Calculated properties

compound	case	method	remark	result
O vacancy with 2 added H near the a-SiO2/a-InGaZnO4 interface (model 2)	0.5 Å from interface 2 on the amorphous InGaZnO4 side	HISS	one site in one model; the defect moves or rebonds away from this site; a lower structure may be missing; a nearby site is lower; a lower state of another sort isn't counted; not checked against measurements	binding energy (positive if bound) relative to 2 free H atoms (charge +2 before and after) 4.75 eV; binding energy (positive if bound) relative to 2 free H atoms (Fermi level at the CBM of amorphous InGaZnO4) 4.75 eV
near-interfacial V_O defect containing 2 added H atoms, a-HfO2 on a-In3GaZn2O8	6.4 Å from interface 1 on the amorphous In3GaZn2O8 side	HISS	one site in one model; a lower structure may be missing; not checked against measurements	binding energy (positive if bound) relative to 2 free H atoms (charge +2 before and after) 4.39 eV; binding energy (positive if bound) relative to 2 free H atoms (Fermi level at the CBM of amorphous In3GaZn2O8) 4.39 eV
near-interfacial V_O defect containing 2 added H atoms, a-Al2O3 on a-InGaZnO4	0.7 Å from interface 2 on the amorphous InGaZnO4 side	DFT-r2SCAN	one site in one model; not checked against measurements	binding energy (positive if bound) relative to 2 free H atoms (charge 0 before and after) 5.16 eV
an O vacancy with added 2 H near the interface of amorphous Al2O3 on bixbyite In2O3(001)	0.1 Å into the amorphous Al2O3 from interface 1	DFT-r2SCAN	one site in one model; includes a wider rearrangement of the stack; not checked against measurements	binding energy (positive if bound) relative to 2 free H atoms (charge +1 before and after) 2.25 eV; binding energy (positive if bound) relative to 2 free H atoms (charge 0 before and after) 3.63 eV